First-principles data

harmonic transition-state theory on r2SCAN+rVV10//rev-vdW-DF2 gives the fragmentation of surface-bound Mo(CO)6 into surface-bound Mo(CO)5 and CO on the (001) face of beta-Mo2N terminated by molybdenum and nitrogen (remark: the same calculation in rev-vdW-DF2 missed its lab check on barriers; only an estimate, as no saddle converged) a log10(k1/s⁻¹), forward step, T = 200 °C of 8.7, a log10(k1/s⁻¹), forward step, T = 300 °C of 9.4, a log10(k1/s⁻¹), forward step, T = 400 °C of 10.0, a log10 kb (s⁻¹ per site, unit coverages) at 300 °C of -4.7 and a log10 of the probability of reaction per surface impingement from the gas at 300 °C of 0.0.
r2SCAN+rVV10 predicts that the reaction Si-O + NH3 → Si-NH2 + H-O of one molecule with one Si-O bond in amorphous TiSi2O6 (at one 1.63 Å bond picked as typical, with the attacked Si bonded to 4 O, and the leaving O to 2 Si at an angle of 126° to the bond) (remark: this method missed its lab check on reaction energies; a learned potential made the glass; other bonds change too; the search is unsure in glasses with a metal; counted from a lower form of the glass) has a Gibbs free energy of reaction at 25 °C with each gas at 1 bar of 1.22 eV, a Gibbs free energy of reaction at 400 °C with each gas at 1 bar of 1.83 eV and a Gibbs free energy of reaction at 900 °C with each gas at 1 bar of 2.59 eV.
RPBE//r2SCAN+rVV10 gives the ligand transfer F* + Al(CH3)3 → CH3* + AlF(CH3)2, which hands CH3 to a top Hf atom (originally bonded to 6 F) on amorphous form of HfOF2 (1.39 nm² cell) (remark: r2SCAN+rVV10 missed its lab check on barriers; a higher saddle may lie on the way; a more strongly bound state lies off this path; one site of one small amorphous model; the barrier may be largely the molecule's release from another site) an overall barrier including desorption (largest rise from any state to a later one) of 0.98 eV.
r2SCAN on HSE06 geometries gives tungsten replacing hafnium neighboring nitrogen replacing oxygen (W_Hf–N_O) in ordered Hf0.5Zr0.5O2 (Pc) (polar orthorhombic phase, Hf and Zr in alternate (001) planes, charge -1, spin 1, on the O site with 2 Hf and 2 Zr at a mean 2.19 Å, about C1 symmetry, nucleus: Hf with 6 O at 2.06 to 2.24 Å and 1 N at 2.19 Å, 3.42 Å from the atom with the most spin) a Voronoi spin population of the atom of 0.012 electrons.
r²SCAN gives sodium in an interstitial position (Na_i) in ordered Mg0.25Zn0.75Se (P-43m) (an ordered alloy) a QTAIM charge of the Na atom with the defect in the +1 charge state of 0.82 e.
r2SCAN+rVV10//rev-vdW-DF2 predicts that HfI3 adsorbed on Hf/N-terminated HfN(100) (remark: the same calculation in rev-vdW-DF2 missed its lab check on binding energies) has a harmonic ΔG_ads at 200 °C, 10 Pa of -3.68 eV, a harmonic ΔG_ads at 300 °C, 10 Pa of -3.39 eV and a harmonic ΔG_ads at 400 °C, 10 Pa of -3.10 eV.
r²SCAN gives an O atom (bonded to 4 In; 2.92 Å from the defect) at an O vacancy with one H 2.6 Å away (charge -1; as H on metal; the missing O was bonded to 3 In and 1 Zn; the metals nearest to the vacant site are Ga at 1.7 Å, In at 1.7 Å, In at 2.5 Å, In at 2.9 Å and Zn at 3.2 Å) in amorphous indium gallium zinc oxide with an atomic ratio of In:Ga:Zn = 4:1:1 (remark: such values missed their lab check; a learned potential made the glass; metals trap two of the electrons, and in HSE06 such forms are almost never as stable as charge +1) a nuclear quadrupole coupling constant C_Q of ¹⁷O of 1.84 MHz and a quadrupole asymmetry parameter η of 0.46.
ωB97X-D3(BJ) gives the gas-phase abstraction Cu(P(CH3)3)(acac) + NH2 → Cu(CH3C(O)CHC(CH2)O)(P(CH3)3) + NH3 (acac: acetylacetonate) an activation entropy ΔS‡ at 298 K and 1 bar for the doublet pathway from isolated reactants of -138.6 J/(mol K) and a ΔZPE‡ (doublet, relative to separated reactants) of -1.7 kJ/mol.
rev-vdW-DF2 gives the sublimation Zn2(C17H32N3)2(Et)2(s) → Zn2(C17H32N3)2(Et)2(g) (C17H32N3 has SMILES CCN(CC)C(=NC1CCCCC1)[N-]C1CCCCC1) (molecular crystal, space group P-1) (remark: this method missed its lab check on differences between like compounds; probably too high, as the crystal has no thermal expansion or disorder; a very soft mode may overstate the entropy and pressure) a S_gas − S_solid at 298 K and 1 bar of 320 J/(mol K).
r2SCAN+rVV10 gives the reaction H2(g) + CH3* → H* + CH4(g) (exchange with a surface group; the molecule's H atom bonds to the surface group's C atom, and the rest of the molecule stays on the surface) at a surface Ga atom on otherwise clean 2×2-reconstructed GaAs(111)A (a neighbouring As bears H, 1.66 nm² cell) a TS distance between the H and C atoms that become bonded of 1.47 Å, a TS bond length of the H–H bond that is cleaved of 0.99 Å, a d(Ga–C) at the TS (bond cleaved) of 2.21 Å and a lower bound on the TS imaginary frequency of 1109 cm-1.
harmonic transition-state theory on rev-vdW-DF2 predicts that PtCl2(CO)2* scission to PtCl(CO)2* + Cl* on Si-terminated PtSi (011) (axis convention b < a < c) precovered by 15.8 Si nm⁻² (1.58 nm² cell) (remark: this method missed its lab check on clean surfaces' barriers; the barrier may be too high, as the path starts above the reactants' lowest state; the saddle has no imaginary mode on a rigid slab; the search may have missed a lower arrangement of the layer; the saddle is mainly another motion than the bond's breaking; may be too fast, as any rise to the separated fragments isn't counted) has a log10 of the probability of reaction per surface impingement from the gas at 300 °C of 0.0.
r²SCAN gives rock salt AlN with Be on 8.33% of the cation sites and Ti on 8.33% of the cation sites (stress-free, one quasi-random Al40Be4Ti4N48 cell) (remark: the same calculation in r2SCAN+rVV10 missed its lab check) a ΔE vs. wurtzite (B4) of 291.0 meV per formula unit.